Calculated properties

We ran LDA+SOC on trigonal C2NbTaTi2 [P3m1] and found that its DOS near EF (about ±0.2 eV) is 0.977 states/eV per atom.

When monoclinic CoInSi [P2_1/m] is calculated with DFT (r2SCAN), the DOS near EF (about ±0.2 eV) is 0.517 states/eV per atom.